## InGaZnO4 quenched into the amorphous state at 270 K ps⁻¹, O atom (neighbours Ga at 1.82 Å (which has 3 O), Ga at 1.89 Å (4 O), In at 2.11 Å (6 O); 2.33 Å from the defect) at an O vacancy (charge +1; the missing O was bonded to 1 In, 1 Ga and 2 Zn; nearest metals Ga at 1.8 Å, Zn at 2.1 Å, In at 2.3 Å, Zn at 2.7 Å and Ga at 3.5 Å)
HSE06 on r2SCAN geometries results
remark: a learned potential made the glass; it may ionize in a larger cell; this form is never the stable one in HSE06
s contribution to the local spin moment in the PAW sphere: 0.008 electrons
p-orbital spin population in the atom's PAW sphere: 0.032 electrons

## germanium-I, Bi_Ge defect
r2SCAN with HSE06 band edges results
remark: this method missed its lab check
most positive stable charge: 1 e
lowest stable defect charge state: 0.00 e

## bare Mo(110), MoO2Br2 adsorbed on a full inhibitor layer of acetic acid (bound by AcOH → C2H3O* + O* + ½ H2; 3.9 per nm²), 1.54 nm² cell
optB88-vdW//r2SCAN+rVV10 results
remark: not checked against measurements
molecular adsorption energy (negative if bound): -1.91 eV

## surface reaction AlClF* → AlCl* + F* on the Al-terminated γ-TiAl(110) surface
optB88-vdW//rev-vdW-DF2 results
remark: this method puts whole depositions too far uphill
ΔrE for separately adsorbed species: 0.38 eV

## diamond cubic silicon, S_Si-F_i, defect charge +1, C1 point symmetry
HSE06 at r2SCAN's lattice results
length of the F–Si bond at the defect center in a supercell of 64 lattice sites with single-k-point sampling: 1.614 Å
S–Si separation averaged over 3 neighbours of the defect's sulfur atom (64-site supercell, single-k-point sampling): 2.296 Å

## C2H5* dissociation into CH3CH* and H* on the Si-terminated C49-TiSi2(021) surface (a < c < b)
harmonic transition-state theory on RPBE//rev-vdW-DF2 results
log10 of the rate constant of the forward reaction in s⁻¹ at 200 °C: 3.0
log10 of the rate constant of the forward reaction in s⁻¹ at 300 °C: 4.7
log10 of the rate constant of the forward reaction in s⁻¹ at 400 °C: 5.9
300 °C reverse rate constant per site at unit coverages, log10(k/s⁻¹): 8.8

## wurtzite-structure AlN alloyed with Sc at 25% cation-site occupancy, Sc atoms filling entire columns along c, Al36Sc12N48 supercell, cell shape and volume relaxed to zero stress
LDA results
remark: the same calculation in r2SCAN+rVV10 missed its lab check
high-frequency dielectric constant perpendicular to the c axis: 5.16
optical dielectric constant along the c-axis: 5.39

## amorphous In-Ga-Zn-O (In:Ga:Zn = 1:1:2), O atom (bonded to 2 Ga and 1 Zn at 1.85 to 1.93 Å), defect-free, melt-quenched sample 6
HSE06 on r2SCAN geometries results
remark: such values missed their lab check; a learned potential made the glass
C_Q (e²qQ/h) of ¹⁷O: 5.90 MHz

## single Li atom on free-standing graphene with an O-doped divacancy (4 rim C atoms replaced by O), at its adsorption site
r2SCAN+rVV10 results
remark: the spin state depends on the k-mesh
site-projected moment of Li (Hirshfeld scheme): 0.00 μ_B
total magnetic moment: 0 μ_B

## SiO2 on biaxially strained Si0.75Ge0.25(001) (in-plane lattice constant of Si), Si dangling bond (backed by two Si and one Ge, a centre of the Pb family) near the interface, 0.9 Å into the Si0.75Ge0.25 from interface 1, total charge 0, reaction: Si-H + H′2 → Si-H′ + HH′
HSE06 results
remark: one path at one site in one model; this method missed its lab check
relative energy of the initial configuration (zero: neutral passivated defect alone + gaseous H2): 0.14 eV
transition state (TS) energy with the non-interacting neutral passivated defect and H2 gas molecule as the reference: 2.67 eV
final-state energy minus the summed energies of the separate neutral passivated site and gas-phase H2 molecule: 0.25 eV

## amorphous In-Ga-Zn oxide (In:Ga:Zn = 2:1:1), O atom (bonded to 3 In and 1 Ga at 1.86 to 2.37 Å), defect-free, quenched sample 4
HSE06 on r2SCAN geometries results
remark: such values missed their lab check; a learned potential made the glass; the sign means little, as η is near 1
C_Q (e²qQ/h) of ¹⁷O: 1.77 MHz

## tetragonal molybdenum disilicide (I4/mmm, tetragonal), C11b phase, under uniaxial compressive stress along [001]
r2SCAN results
remark: past the first instability in r2SCAN
minimum phonon frequency over q-points commensurate with a small supercell at a compressive strain of 18% (excluding acoustic modes at Γ, imaginary given as negative): -3.39 THz
minimum phonon frequency over q-points commensurate with a small supercell at a compressive strain of 20% (excluding acoustic modes at Γ, imaginary given as negative): -5.37 THz
minimum phonon frequency over q-points commensurate with a small supercell at a compressive strain of 30% (excluding acoustic modes at Γ, imaginary given as negative): -13.70 THz

## Ga adatom on pristine freestanding monolayer h-BN
RPBE on r2SCAN+rVV10 geometries results
remark: not checked against measurements
barrier to cross the sheet from its landing position: 6.78 eV

## amorphous In-Ga-Zn-O (In:Ga:Zn = 5:1:6), O atom (bonded to 1 In, 1 Ga and 2 Zn; 2.72 Å from the defect) at interstitial H (charge +1; as a hydroxyl; nearest metals Zn at 2.2 Å, Zn at 2.3 Å, Zn at 2.4 Å, In at 2.8 Å and In at 2.9 Å)
r2SCAN results
remark: not checked against measurements; a learned potential made the glass; without the cell's charged background, about 0.2 eV higher per unit of positive charge; with the core hole its sign may differ
initial-state O 1s core-level binding energy shift relative to the O average in the defect-free film: 0.77 eV
defect-induced initial-state shift in the O 1s binding energy of the same atom: 0.57 eV

## aqueous [MoO2(C2H3O2)(C2H4O2)(OH)(H2O)], distorted octahedral, singlet, ligand bound by 2 carboxyl O, protonated at carboxyl O; ligand, in any protonation state: acetate
ωB97M-V/SMD//B3LYP-D4 with no outer waters results
net atomic charge of the most positive H from IAO population analysis: 0.435 e

## SO2 adsorbate on a clean NiSi(010) substrate, space group Pnma (No. 62, standard setting), b shortest, undissociated, 0.89 molecules/nm²
vdW-DF2 results
remark: the thin slab distorts; the surface is metastable, as it has a lower form
min. d(O–Si), adsorbate O to surface Si: 1.74 Å